First-principles data

crystal	symmetry	system	experiment	theory	remark	formation energy per atom [eV/atom]
In4Ga2AsP2Sb3	P1	-	-	PET-MAD-S 1.6 (machine-learned potential)	-	-0.28
MnSO$_{4}$ (manganese(II) sulfate)	#63	-	formation enthalpy = -1065.2 kJ/mol (orthorhombic)	rSCAN	doubtful: it includes the strain energy of another functional's geometry	-1.70
FePtNi$_{2}$	#65	-	-	PET-OMat-S (machine-learned potential)	-	-0.10
Ni$_{2}$InSb	#31	-	-	MACE-MPA-0 (machine-learned potential)	-	-0.14
Ge2Sb4Se3Te5	Cm	sheet, 1 layer	-	r2SCAN	doubtful: it includes the strain energy of another functional's geometry	-0.11
BeZnO$_{2}$	#122	-	-	SevenNet-0 (machine-learned potential)	-	-2.10
YLuCl$_{6}$	#5	2D form, layer number N = 1	-	PET-MAD-S 1.6+D3(BJ) (machine-learned potential)	-	-2.62
Sr2ZrTiO6	I4/m	-	-	r²SCAN+D3(BJ)-ATM	-	-3.56